Computed values

According to r²SCAN, tetragonal Al₂Ag₅ in I4/mmm (P = 2.5 GPa) has a reflectivity at 589 nm of 66.95 %, a real refractive index (589 nm) of 1.718, an extinction coefficient k at 589 nm of 3.662, a real refractive index (193 nm) of 1.000 and an extinction coefficient k at 193 nm of 1.304.

At the rev-vdW-DF2 level, monoclinic Sb₂STe₂ in P2/m shows a reflectivity at 589 nm of 70.77 %, a real refractive index (589 nm) of 4.126, an extinction coefficient k at 589 nm of 5.494, a real refractive index (193 nm) of 1.315 and an extinction coefficient k at 193 nm of 1.420.

At the r²SCAN level, rhombohedral ZrHf₂N₂ in R3m (P = 5 GPa) shows a reflectivity at 589 nm of 49.48 %, a real refractive index (589 nm) of 2.774, an extinction coefficient k at 589 nm of 2.779, a real refractive index (193 nm) of 2.446 and an extinction coefficient k at 193 nm of 1.679.

According to WC, L12 Al₃Ti ((001) in-plane biaxial strain of +0.75%) has a reflectivity at 589 nm of 52.25 %, a real refractive index (589 nm) of 3.270, an extinction coefficient k at 589 nm of 3.027, a real refractive index (193 nm) of 0.669 and an extinction coefficient k at 193 nm of 3.053.

At the PBEsol level, WTi3S4Se4 in R3m shows a reflectivity at 589 nm of 34.29 %, a real refractive index (589 nm) of 2.421, an extinction coefficient k at 589 nm of 1.742, a real refractive index (193 nm) of 1.606 and an extinction coefficient k at 193 nm of 1.820.

At the r²SCAN level, cubic VCsBr₆ in F-43m (remark: doubtful: two programs disagree under PBEsol) shows a reflectivity at 589 nm of 10.35 %, a real refractive index (589 nm) of 0.844 and an extinction coefficient k at 589 nm of 0.605.

According to WC, hexagonal NbHfGe₂ in P-6m2 (P = 5 GPa) has a reflectivity at 589 nm of 44.16 %, a real refractive index (589 nm) of 3.413, an extinction coefficient k at 589 nm of 2.230, a real refractive index (193 nm) of 1.907 and an extinction coefficient k at 193 nm of 1.927.

According to PBEsol, La2CuO4 in Cmce has a reflectivity at 589 nm of 9.466 %, a real refractive index (589 nm) of 1.847, a real refractive index (193 nm) of 2.442 and an extinction coefficient k at 193 nm of 1.137.